Simulation summary

β-selenious anhydride, Cr dopant on a Se site (site 2 of 2), 1 in 8 by r²SCAN+rVV10 -> calculated max. energy gap near EF 1.886 eV, calculated HOMO-LUMO gap 1.886 eV